Computed values

fluorinated α-Al2O3(1-102), with 8.2 terminal F and 8.2 bridging F per nm², surface O atom (bonded to 4 Al; 2.4 Å below the surface's top heavy atom; one of 10 alike) by PBEsol ΔSCF on r²SCAN+rVV10 geometries (remark: its lab check passed, but had no case like this; the surface is metastable, as it has a lower form) -> vacuum-referenced O 1s core-level binding energy calibrated against one experimental peak 541.19 eV, binding energy offset of the oxygen 1s photoemission peak from the substrate's own peak 0.21 eV
OH-terminated α-cristobalite SiO$_{2}$(101) bearing 4.9 single Si–OH groups per square nanometer, surface O atom (bonded to H and Si, and to Zr of the adsorbate; level with the adsorbate-free surface's top heavy atom) beside the adsorbed product of the step Zr-O-H* + Hf(NMe2)4 → Zr-O-Hf(NMe2)3* + HNMe2 (earlier: ZrCl4 binds at O-H and loses Cl as HCl, then H2O replaces the grafted group's Cl with OH, releasing HCl (three times)), coverage 0.61 per nm² by PBEsol ΔSCF on r²SCAN+rVV10 geometries (remark: its lab check passed, but had no case like this; the product may have lower forms) -> O 1s binding energy (referenced to the vacuum level of the adsorbate-free surface, calibrated to one measured line) 539.28 eV, binding energy offset of the oxygen 1s photoemission peak from the substrate's own peak 1.34 eV